## Zn3Si2O7 (space group P2_1), (10-1)-oriented surface
DFT-r2SCAN results
surface energy: 0.9 J/m2

## Ni4H3 (space group Cmmm), (201)-oriented surface
DFT-r2SCAN results
surface energy: 1.7 J/m2

## MgCoCrS4 (space group Imma), (110)-oriented surface
DFT-r2SCAN results
surface energy: 0.7 J/m2

## HfSnO4 (space group Pmmm), (100)-oriented surface
DFT-r2SCAN results
surface energy: 1.4 J/m2

## BaLaGa3O7 (space group Cmm2), (131)-oriented surface
DFT-r2SCAN results
surface energy: 1.1 J/m2

## YTcRu (space group Imma), (011)-oriented surface
DFT-r2SCAN results
surface energy: 1.9 J/m2

## CdZn3B6O13 (space group R3m), (10-10)-oriented surface
DFT-r2SCAN results
surface energy: 1.2 J/m2

## Li4MgTe3 (space group R-3m), (10-14)-oriented surface
r2SCAN+rVV10 results
surface energy: 0.3 J/m2

## LiMg2InSb4 (space group Pc), (010)-oriented surface
DFT-r2SCAN results
surface energy: 0.4 J/m2

## CuBe2BSe4 (space group I-42m), (102)-oriented surface
r2SCAN+rVV10 results
surface energy: 0.7 J/m2

## β′-MoO3 (space group P21/c), (10-2) surface
DFT-r2SCAN results
surface energy: 0.7 J/m2

## ZrHgTl6 (space group P4mm), (001)-oriented surface
DFT-r2SCAN results
surface energy: 0.2 J/m2

## CaMg8Ag4 (space group I4/mmm), (321)-oriented surface
DFT-r2SCAN results
surface energy: 0.9 J/m2

## GaAsO4 (space group I4_1md), (310)-oriented surface
DFT-r2SCAN results
surface energy: 1.0 J/m2

## Mg3GaN (space group Pm-3m), (310) surface
DFT-PBEsol results
surface energy: 1.1 J/m2

## Co3Mn10N13 (space group R3m), (0001)-oriented surface
DFT-r2SCAN results
surface energy: 1.1 J/m2

## InPb2Bi (space group P-6m2), (20-21) surface
r2SCAN+rVV10 results
surface energy: 0.4 J/m2

## Na3YBr6 (space group P21/c), (001) surface
DFT-r2SCAN results
surface energy: 0.2 J/m2

## HfTiNb2 (space group F-43m), (210)-oriented surface
DFT-PBEsol results
surface energy: 2.1 J/m2

## LiGaGe2Si5As2 (space group P3m1), (10-11)-oriented surface
r2SCAN+rVV10 results
remark: perhaps lowered by a distortion
surface energy: 1.2 J/m2

## V2MoC3 (space group P-6m2), (10-11)-oriented surface
DFT-r2SCAN results
surface energy: 2.4 J/m2

## WRuOs (space group Cmcm), (001)-oriented surface
DFT-r2SCAN results
surface energy: 2.7 J/m2

## NOF3 (space group R3m), (13-41)-oriented surface
r2SCAN+rVV10 results
surface energy: 0.1 J/m2

## CuTcO4 (space group I-4), (123)-oriented surface
r2SCAN+U results
surface energy: 0.2 J/m2

## BeSiB2As4 (space group I-4), (001)-oriented surface
DFT-r2SCAN results
surface energy: 1.2 J/m2

## Li2AuAlAs2 (space group Pna2_1), (011)-oriented surface
DFT-r2SCAN results
surface energy: 0.5 J/m2

## CaDyLuTa2WN6 (space group C222_1), (100)-oriented surface
DFT-r2SCAN results
surface energy: 2.1 J/m2

## Ta2W3Si10 (space group C2/m), (31-1)-oriented surface
DFT-r2SCAN results
surface energy: 2.2 J/m2

## Ta2WSb (space group P42/mmc), (110) surface
r2SCAN+rVV10 results
surface energy: 2.1 J/m2

## Cs2MgSnTe4 (space group I-42m), (301)-oriented surface
r2SCAN+rVV10 results
surface energy: 0.4 J/m2

## CsScTe2 (space group R-3m), (10-14)-oriented surface
r2SCAN+rVV10 results
surface energy: 0.3 J/m2

## (NO)F·3HF (space group Cc), (11-2)-oriented surface
r2SCAN+rVV10 results
surface energy: 0.2 J/m2